First-principles data

Q: What does hybrid DFT (HSE06) give for Ag2HgGeTe4 [I-42m] (+1.5% biaxial strain in the (100) plane, other dimensions held)?
A: The calculated min. direct gap is 0.185 eV, the energy relative to the unstrained structure is 3.988 meV/atom and the mean in-plane stress (negative in compression) is 1.265 GPa.

Q: What does HISS give for NaLi<sub>2</sub>Zr<sub>3</sub>Rh<sub>3</sub>Sn<sub>3</sub> [No. 44] (remark: doubtful)?
A: The directionally averaged hole effective mass (harmonic mean) is 0.525 m_0.

Q: What does PET-MAD-S 1.6 (machine-learned potential) give for tetragonal Ti8CuRuRh2 [I4/mmm, tetragonal]?
A: The bulk modulus is 137 GPa.

Q: What does MACE-MPA-0 (machine-learned potential) give for Pb<sub>2</sub>Sn<sub>2</sub>Se<sub>2</sub>TeS [No. 8]?
A: The polycrystalline transverse sound velocity is 1.393 km/s and the Debye temperature (elastic) is 149.4 K.

Task: estimate the vdW-DF result for YFI<sub>2</sub> [No. 194] ((11-20) plane strained biaxially by +3%).
Answer: calculated min. direct gap 2.652 eV

Task: estimate the PET-OMAD-S (machine-learned potential) result for Au2HgSnSSe3 [Cm] (on the lattice of Ag2HgSnSSe3) (remark: without LO-TO splitting).
Answer: highest optical phonon frequency at Γ 279 cm^-1

Q: What does DFT (r2SCAN) give for Mg6HfO8 [Fm-3m] (on the lattice of Mg6GeO8)?
A: The average distance from each atom to its closest neighbor is 2.067 Å and the average of the 6 shortest interatomic distances from the Hf site is 2.034 Å.

Q: What does PET-OMat-S (machine-learned potential) give for Nb<sub>2</sub>MnRu [No. 225]?
A: The lowest q = 0 optical phonon frequency ν<sub>opt</sub> (minus sign if imaginary) is 188.9 cm^-1.

Task: estimate the DFT-PBEsol result for BaCaH<sub>2</sub>O<sub>2</sub>At<sub>2</sub> [No. 8].
Answer: longitudinal sound speed in the polycrystalline material 2.455 km/s, polycrystalline transverse sound velocity 1.068 km/s and Debye temperature (elastic) 123.5 K

Task: estimate the PET-MAD-S 1.6 (machine-learned potential) result for Ge<sub>3</sub>Si [No. 156].
Answer: formation enthalpy 0.0 eV atom⁻¹

Q: What does DFT-PBEsol give for Sc2RuIn [P4/mmm] (at 4.5 GPa) (remark: without LO-TO splitting)?
A: The highest optical phonon frequency at Γ is 309 cm^-1.

Q: What does DFT-PBEsol give for Cd<sub>4</sub>As<sub>3</sub>P<sub>5</sub> [No. 3] (remark: doubtful)?
A: The static k value is 17.

Q: What does DFT-PBEsol give for Ti<sub>2</sub>Rh<sub>2</sub>BiAs [No. 115]?
A: The formation enthalpy is -0.7 eV atom⁻¹.

Task: estimate the DFT (r2SCAN) result for RhAg<sub>4</sub> [No. 87] (+2.4% strain along the [001] axis, no transverse cell relaxation).
Answer: lowest q = 0 optical phonon frequency ν<sub>opt</sub> (minus sign if imaginary) 100.2 cm^-1

Q: What does DFT-PBEsol give for ZrAuIn [No. 187]?
A: The bulk modulus is 127 GPa.

Task: estimate the hybrid DFT (HSE06) result for CaSr<sub>3</sub>S<sub>4</sub> [No. 65].
Answer: formation enthalpy -2.3 eV atom⁻¹

Q: What does hybrid DFT (HSE06) give for HfIn<sub>2</sub>Zn [No. 119]?
A: The formation enthalpy is -0.1 eV atom⁻¹.

Q: What does PET-MAD-S 1.6 (machine-learned potential) give for Mg5PdIn [P4/mmm]?
A: The elastic stiffness coefficient c<sub>44</sub> is 32.09 GPa, the polycrystalline Poisson's ratio ν (Hill average) is 0.275, the longitudinal sound speed in the polycrystalline material is 4.694 km/s, the polycrystalline transverse sound velocity is 2.614 km/s and the Debye temperature (elastic) is 313.7 K.

Q: What does PET-MAD-S 1.6 (machine-learned potential) give for Ba<sub>3</sub>Lu<sub>2</sub>O<sub>7</sub> [No. 139]?
A: The volume per atom is 17 A^3/atom.

Task: estimate the MACE-MPA-0 (machine-learned potential) result for GaSnSb [No. 164] (uniaxially strained by +3% along [1-100]) (remark: without LO-TO splitting).
Answer: highest optical phonon frequency at Γ 203 cm^-1

Task: estimate the DFT (r2SCAN) result for anatase titania [No. 141] (+4.5% [100]/[001] shear strain).
Answer: average distance from each atom to its closest neighbor 1.930 Å, shortest Ti–neighbor distance in the first coordination shell 1.928 Å and maximum first-shell Ti–neighbour separation r<sub>max</sub> 1.991 Å

Q: What does hybrid DFT (HSE06) give for ZrIrCu [Cmcm] (at 20 GPa)?
A: The volume per atom is 15 A^3/atom.

Q: What does optB88-vdW give for InAg [No. 194]?
A: The volume per atom is 23 A^3/atom.

Task: estimate the SOGGA result for Ta<sub>3</sub>Ni [No. 223] (remark: without LO-TO splitting).
Answer: highest optical phonon frequency at Γ 277 cm^-1

Q: What does DFT-PBEsol give for ScHf<sub>3</sub>Ta<sub>2</sub> [No. 189]?
A: The lowest q = 0 optical phonon frequency ν<sub>opt</sub> (minus sign if imaginary) is 57.69 cm^-1.

Task: estimate the DFT-PBEsol result for Sn<sub>2</sub>HfO<sub>4</sub> [No. 135].
Answer: average electron effective mass 0.45 m_0

Task: estimate the DFT (r2SCAN) result for AuMgBi [F-43m] (at 3 GPa) (remark: without LO-TO splitting).
Answer: highest optical phonon frequency at Γ 186 cm^-1

Task: estimate the DFT-PBEsol result for rhombohedral potassium niobium oxide (uniaxially strained by +1.5% along [1-100]).
Answer: energy relative to the unstrained structure 1.157 meV/atom and longitudinal stress in uniaxial tension (+) or compression (−) 1.886 GPa

Q: What does DFT (r2SCAN) give for RbMgAsBr<sub>6</sub> [No. 149]?
A: The volume per atom is 35 A^3/atom.

Q: What does DFT (LDA) give for CaRh<sub>2</sub>GaGe [No. 107]?
A: The formation enthalpy is -0.8 eV atom⁻¹.

Task: estimate the PBEsol+DMFT result for TiNbAu [P4/nmm].
Answer: largest lasting magnetic moment of any d shell in the paramagnetic regime 0.126 μ_B, highest instantaneous on-site magnetic moment of the d electrons 1.751 μ_B and quasiparticle mass enhancement 1/Z 1.143

Q: What does optPBE-vdW give for AgIn<sub>3</sub>As<sub>2</sub>S<sub>2</sub> [No. 115]?
A: The bulk modulus is 48 GPa.